Crystal & Space group & Case & Method & Remark & Result \\
\hline
amorphous In-Ga-Zn oxide (In:Ga:Zn = 4:1:1) & - & O atom (bonded to 3 In and 1 Zn; to 3 In and 2 Zn without the defect; 3.38 Å from the defect) at interstitial H (charge -1; as a hydroxyl; nearest metals Zn at 2.5 Å, In at 2.5 Å, In at 2.7 Å, In at 2.8 Å and In at 3.0 Å) & r2SCAN & not checked against measurements; a learned potential made the glass; metals trap two of the electrons, and in HSE06 such forms are almost never as stable as charge +1; includes a lasting rearrangement of the glass; without the cell's charged background, about 0.2 eV higher per unit of positive charge; with the core hole its sign may differ & initial-state O 1s binding energy relative to the average for oxygen in the defect-free film -0.27 eV; initial-state O 1s core-level binding energy shift relative to the same atom in the defect-free structure -0.22 eV \\
zirconium(IV) silicate (ZrSiO4) & I4_1/amd & substitutional nitrogen on the oxygen site next to an oxygen vacancy, charge 0, spin 1/2, about Cs symmetry, nucleus: Zr with 7 O at 2.06 to 2.24 Å, 3.76 Å from the atom with the most spin & PBEsol on HSE06 geometries & this charge is never the stable one; the isotropic part lacks core polarization & Zr-91 spin-dipolar hyperfine constant A_dip (A∥ = A_iso + 2A_dip) -7.19 MHz \\
one additional B atom incorporated in an amorphous TaN matrix & - & in one cell, at the highest saddle of the easiest endless path, with nearby atoms N 2.03, Ta 2.08, Ta 2.13, Ta 2.26, Ta 2.27, Ta 2.28, Ta 2.53 Å away, without zero-point energy & PBEsol on rescaled r²SCAN geometries & not checked against measurements; for H in metallic glasses such barriers are mostly above the measured ones; a learned potential made the glass & permeation activation energy per atom, referred to the α-rhombohedral B reference state 2.91 eV \\
a-SiO2 with OH coverage of 4.1 nm⁻² & - & Cl atom (in a molecule with no bond to the surface; bonded to W; one of 6 alike) of intact adsorbed WCl6, coverage 0.69 per nm² & r²SCAN ΔSCF on r²SCAN+rVV10 geometries & its lab check passed, but had no case like this; one small patch, and a learned potential made the glass; the surface is metastable, as it has a lower form; less sure, as electrons probably drifted into a level that the hole pulls down & Cl 2p3/2 BE (vs. E_vac of the adsorbate-free surface, one-point calibration to experiment) 205.28 eV \\
the fourth transition state in the aqueous cleavage of the Si-N bond of Si(OSiH3)2(NH2)-NHSiH3 (a cluster model of silicon oxynitride) by two HF & - & 3 further explicit waters, etchant at 1 mol/L, its parts already together, associative path; at this point: Si-N breaks & B3LYP-D4/C-PCM & - & internuclear distance of the scissile Si–N bond to the leaving group 2.988 Å; imag. freq. (abs. value) 59 cm-1 \\
bare a-HfO2 modified by 2:1 F-for-O replacement (2.5/nm²) & - & recoil ejection of HfF from the surface, kick along the outward normal to the group HfF as a whole, which has 2 Hf-O and 2 Hf-F bonds to the surface and whose Hf lies 1.83 Å below the highest atom, 1.19 nm² cell at 0 K, one trajectory after a recoil of 17.18 eV & r²SCAN molecular dynamics & a learned potential made the glass & rise in potential energy 14.13 fs into the simulation 1.88 eV; rise in potential energy 28.4 fs into the simulation 4.88 eV; rise in potential energy 44.56 fs into the simulation 7.12 eV; rise in potential energy 66.74 fs into the simulation 7.84 eV; rise in potential energy 92.2 fs into the simulation 9.59 eV; rise in potential energy 120.94 fs into the simulation 10.25 eV \\
cubic yttrium sesquioxide & Ia-3 & substitutional zinc on the yttrium site, on the Y site with 6 O neighbours at a mean 2.28 Å, net spin 2 μB at charge +1 and 1 μB at charge 0 & DD-r²SCAN & the same atoms are lower as another defect & ΔQ (+1/0) 2.91 amu^½ Å; largest atom displacement on changing charge state, +1/0 0.19 Å \\
oxidation of the Si-Si bond in the silicon cluster model Si(OH)3-SiH2OH by H2O2 in aqueous solution & - & 3 further explicit waters, etchant at 1 mol/L, multistep oxidation & ωB97M-V/C-PCM//B3LYP-D4 & this method missed its lab check; in ωB97M-V/SMD it lies below a neighboring minimum, so is no barrier from that side & ΔG of TS2 vs. separated reactants (H transfer, 25 °C) 61.6 kJ/mol \\
*HCOOH → *COOH + *H on Mo(321) predosed with iodine to 5.4 atoms nm⁻² & - & 1.11 nm² cell & r²SCAN+rVV10//rev-vdW-DF2 & not checked against measurements; the layer rearranges into a higher form than its reference, and a lower one may exist & reaction energy with each species adsorbed separately -0.62 eV \\
non-crystalline In-Zn oxide of metal composition In:Zn = 2:1 & - & O atom (bonded to 4 In; 2.62 Å from the defect) at interstitial H (charge -1; as H on metal; nearest metals In at 1.8 Å, In at 1.9 Å, In at 3.0 Å, In at 3.4 Å and Zn at 3.7 Å) & HSE06 on r²SCAN geometries & such values missed their lab check; a learned potential made the glass; usually not the lowest form at this charge; includes a lasting rearrangement of the glass & ¹⁷O C_Q -1.42 MHz \\
HfO2:(Si,Ti) in the polar Pca2₁ phase, on 3.12% and 3.12% of cation sites respectively & - & stress-free, one quasi-random Hf30SiTiO64 cell, uniform polarization reversal through the tetragonal structure & r²SCAN+rVV10 & the tetragonal structure is distorted & volume per cation site (TS) 33.19 Å³; calculated E_gap (at the transition state) 3.62 eV \\
atomic B adsorbed on ferromagnetic Ni(111) & - & 2.1 B atoms/nm², most stable site & rev-vdW-DF2 & this method missed its lab check on pure metals & ΔE_B = E(B*) + (3/2) E(H2, gas) − E(*) − E(BH3, gas) -0.58 eV \\